| Compound | Space group | System | Functional | Remark | Highest zone-center phonon frequency [cm-1] |
|---|---|---|---|---|---|
| In4BiSb2Se | I-42m | +2% biaxial strain in the (100) plane, other dimensions held | r²SCAN | without LO-TO splitting | 157 |
| ClCsHRb | R3m | under biaxial strain of +1.6% in the (0001) plane | GGA-PBEsol | without LO-TO splitting | 532 |
| MnMoN2 | P63/mmc | - | GGA-PBEsol | not the ground state; without LO-TO splitting | 600 |
| K5AuO2Se | P4/mmm | - | MACE-MPA-0+D3(BJ) (machine-learned potential) | without LO-TO splitting | 587 |
| As2GaIn4N3 | R3m | - | GGA-PBEsol | without LO-TO splitting | 524 |
| NiRhSi2 | P4mm | - | SevenNet-l3i5 (machine-learned potential) | doubtful: it relaxed to a cell whose proportions differ from the given one's by over 8%; without LO-TO splitting | 385 |
| RhSbV | F-43m | under 7.5 GPa pressure | r²SCAN | without LO-TO splitting | 237 |
| Al4In2P3Sb3 | P3m1 | cell parameters taken from In2Ga4P3Sb3 | r²SCAN | without LO-TO splitting | 451 |
| AlNbO4 | P2/c | under biaxial strain of +1% in the (100) plane | GGA-PBEsol | without LO-TO splitting | 824 |
| AuGeNaSe2 | P2/c | - | r²SCAN | without LO-TO splitting | 244 |
| hexagonal CW | - | uniaxial [0001] strain of +2.4%, laterally clamped | rev-vdW-DF2 | without LO-TO splitting | 584 |
| O8SbV2Y | I-4m2 | - | vdW-DF3-opt2 | without LO-TO splitting | 875 |
| AlAu3 | Pm-3m | - | PET-OMat-S (machine-learned potential) | without LO-TO splitting | 149 |
| Ga2Al2In3P7 | Imm2 | - | GGA-PBEsol | without LO-TO splitting | 431 |
| BaMg4Sn2Si | P4/mmm | - | PET-MAD-S 1.6 (machine-learned potential) | without LO-TO splitting | 290 |
| LuO2 | P-1 | - | r²SCAN | without LO-TO splitting | 966 |
| CaO4Se | I-4 | - | MACE-MPA-0 (machine-learned potential) | doubtful: it relaxed to a cell whose proportions differ from the given one's by over 8%; without LO-TO splitting | 824 |
| As2Ga7P3Sb2 | R3m | sheared by +2.4% between the [11-20] and [0001] axes | PET-OMat-S (machine-learned potential) | without LO-TO splitting | 348 |
| ilmenite-type O3TiZn | - | under biaxial strain of +1.2% in the (0001) plane | r2SCAN+D3(BJ)-ATM | without LO-TO splitting | 694 |
| Br4Cl2InRbSn | C2 | under biaxial strain of -2.4% in the (001) plane | r2SCAN+D3(BJ) | without LO-TO splitting | 245 |
| Cr3Si-type Nb3Rh | - | under biaxial strain of +1% in the (111) plane | r²SCAN | without LO-TO splitting | 299 |
| ordered In0.5Ga0.5P0.25Sb0.75 | P3m1 | uniaxial strain ε = +0.8% along [0001] | PET-OMAD-S (machine-learned potential) | without LO-TO splitting | 298 |
| Ag2PdSc3 | P4/mmm | - | PET-OMat-S (machine-learned potential) | without LO-TO splitting | 218 |
| InIrPdSc | I-4m2 | - | HSE | without LO-TO splitting | 258 |